r²SCAN+rVV10 predicts that AsLa₆Se₅ in #12 has a ħω_p (intraband, unscreened) of 4.75 eV, a minimum Drude plasma frequency over polarization directions of 4.61 eV, a lowest plasmon energy of 11.39 eV, a percentage of solar radiation absorbed by an opaque slab of 49 %, a fraction of daylight transmitted by a 10-nm-thick film of 74 % and a hyperbolic window width of 0.00 eV.

r²SCAN predicts that AuRh₃Zr₄ in #44 has a ħω_p (intraband, unscreened) of 3.74 eV, a minimum Drude plasma frequency over polarization directions of 3.08 eV, a lowest plasmon energy of 12.51 eV, a percentage of solar radiation absorbed by an opaque slab of 43 %, a fraction of daylight transmitted by a 10-nm-thick film of 23 % and a hyperbolic window width of 0.00 eV.

r²SCAN predicts that BaPt₂ in #191 has a ħω_p (intraband, unscreened) of 1.15 eV, a lowest plasmon energy of 8.37 eV, a percentage of solar radiation absorbed by an opaque slab of 54 %, a fraction of daylight transmitted by a 10-nm-thick film of 24 %, a hyperbolic window width of 0.00 eV and an avg. Im ε_inter for λ from 800 to 2500 nm of 8.7.

r²SCAN predicts that Sr3Pd4As4 in Pmmm has a ħω_p (intraband, unscreened) of 3.30 eV, a minimum Drude plasma frequency over polarization directions of 2.69 eV, a lowest plasmon energy of 13.73 eV, a percentage of solar radiation absorbed by an opaque slab of 55 %, a fraction of daylight transmitted by a 10-nm-thick film of 44 % and a hyperbolic window width of 0.00 eV.

r²SCAN predicts that Ba₃Mg₇Zn₂ in #166 has a ħω_p (intraband, unscreened) of 3.09 eV, a minimum Drude plasma frequency over polarization directions of 3.00 eV, a lowest plasmon energy of 9.23 eV, a localized surface plasmon resonance quality factor −ε_1/ε_2 at 633 nm of 0.70, a percentage of solar radiation absorbed by an opaque slab of 32 % and a fraction of daylight transmitted by a 10-nm-thick film of 32 %.

r²SCAN predicts that MoCoB in Pnma has a ħω_p (intraband, unscreened) of 2.02 eV, a minimum Drude plasma frequency over polarization directions of 1.84 eV, a percentage of solar radiation absorbed by an opaque slab of 38 %, a fraction of daylight transmitted by a 10-nm-thick film of 14 % and an avg. Im ε_inter for λ from 800 to 2500 nm of 53.

r²SCAN gives As₄Hf₃Sr in #194 a ħω_p (intraband, unscreened) of 3.25 eV, a minimum Drude plasma frequency over polarization directions of 2.47 eV, a lowest plasmon energy of 17.61 eV, a percentage of solar radiation absorbed by an opaque slab of 54 %, a fraction of daylight transmitted by a 10-nm-thick film of 35 % and a hyperbolic window width of 0.21 eV.

r²SCAN gives CuNbSe2 in P21/m a ħω_p (intraband, unscreened) of 1.99 eV, a minimum Drude plasma frequency over polarization directions of 1.45 eV, a lowest plasmon energy of 20.04 eV, a percentage of solar radiation absorbed by an opaque slab of 64 %, a fraction of daylight transmitted by a 10-nm-thick film of 43 % and a hyperbolic window width of 0.00 eV.

r²SCAN gives Au₂Ga₂HfSc in #187 a ħω_p (intraband, unscreened) of 3.45 eV, a minimum Drude plasma frequency over polarization directions of 3.12 eV, a lowest plasmon energy of 12.27 eV, a percentage of solar radiation absorbed by an opaque slab of 48 %, a fraction of daylight transmitted by a 10-nm-thick film of 23 % and a hyperbolic window width of 0.00 eV.

r²SCAN gives As₂NiZr₆ in #189 a ħω_p (intraband, unscreened) of 3.12 eV, a minimum Drude plasma frequency over polarization directions of 2.08 eV, a lowest plasmon energy of 17.73 eV, a percentage of solar radiation absorbed by an opaque slab of 44 %, a fraction of daylight transmitted by a 10-nm-thick film of 23 % and a hyperbolic window width of 0.00 eV.

r²SCAN predicts that CPtSc₃ in #221 has a ħω_p (intraband, unscreened) of 2.73 eV, a lowest plasmon energy of 7.78 eV, a percentage of solar radiation absorbed by an opaque slab of 50 %, a fraction of daylight transmitted by a 10-nm-thick film of 32 % and an avg. Im ε_inter for λ from 800 to 2500 nm of 26.

r²SCAN predicts that TaPd3Au4 in C2/m has a ħω_p (intraband, unscreened) of 3.79 eV, a minimum Drude plasma frequency over polarization directions of 3.17 eV, a percentage of solar radiation absorbed by an opaque slab of 39 %, a fraction of daylight transmitted by a 10-nm-thick film of 14 %, a hyperbolic window width of 0.00 eV and an avg. Im ε_inter for λ from 800 to 2500 nm of 41.